With r²SCAN+rVV10, we obtain for SnTe₂ in P6₃/mmc a volume of 31.0 Å³ per atom.

Calculations on FeTi2Si2 in Immm (+1.5% shear strain between [001] and [010]) with HSE06 yield a calculated band gap of 0.00 eV.

Calculations on InNPb in P4/nmm with rev-vdW-DF2 yield a density of states within about 0.2 eV of the Fermi level of 0.377 states/eV per atom.

With HSE03, we obtain for BiC₂La₆Sb in Fm3̄m a calculated band gap of 0.00 eV.

With PBEsol, we obtain for Ga₄SSeTe₆Tl₄ in Pm a density of states within about 0.4 eV of the Fermi level of 0.322 states/eV per atom.

With r²SCAN+SOC, we obtain for Co₃CuNb₂ in R3̄m a calculated band gap of 0.00 eV.

Calculations on LuO₆Ti₂Y in P3̄m1 (same cell size and shape as YLuAl₂O₆) with PBEsol+DMFT yield a largest lasting moment of a d shell in the paramagnet of 0.431 μB, a largest instantaneous moment of a d shell of 1.356 μB and a mass enhancement of the quasiparticles of 1.675.

Calculations on Mg₄SSe₂Te in C2 with DD-r²SCANH yield a median energy of the optical transitions of 7.720 eV.

With r2SCAN, we obtain for FeMn₂Ni₈Pt in Cm ((100) in-plane biaxial strain of +1.6%, no out-of-plane cell relaxation) a density of states within about 0.4 eV of the Fermi level of 0.529 states/eV per atom, a spin polarisation near the Fermi level of -38.23 %, a largest spin moment on one atom of 3.754 μB, an energy relative to the unstrained cell of 8.262 meV/atom and a mean in-plane stress, positive in tension of 6.927 GPa.

Calculations on MgSc3Ni2 in P4/mmm with r2SCAN yield an energy of formation of -0.35 eV per atom.

Calculations on Ag₂BaGeSSe₃ in Cm (-1.5% uniaxial deformation along [100]) with PBEsol yield a volume of 24.9 Å³ per atom.

Calculations on Al₄Ir₃Pt in Im3̄m with MACE-MPA-0 (machine-learned potential) yield a lowest optical phonon at the zone centre (negative if imaginary) of 76.78 cm⁻¹.